First-principles data

Zn5S2Se2Te [R3m]; AK13; calculated E_gap 1.64 eV